Computed values

[r2SCAN] SrPd2Hg (R-3m): E_form = -0.6 eV/atom